Calculated properties

According to LAK + Landauer transport, Cu substituting for Al at the Σ5 (310)[001] symmetric tilt grain boundary in CsCl-type RuAl (1.18 solute atoms per nm²) (remark: the same calculation in r2SCAN missed its lab check on pure metals' clean boundaries; may not be converged) has an excess specific resistance relative to the clean boundary of 0.15 fΩ m², an area-specific resistance of 2.72 fΩ m², a mean reflection coefficient for electrons of 77.9 % and a Landauer conductance per unit cross-sectional area of 0.2869 ×10¹⁵ S/m². At the r²SCAN-D4//PBE0-D3(BJ) level, the gas-phase reaction SiH4 + NH3 → SiH3(NH2) + H2 (remark: not checked against measurements; the barrier from the reactants' complex may be much higher) shows an enthalpy of activation at 298 K (one step, relative to separated reactants) of 155.8 kJ mol⁻¹.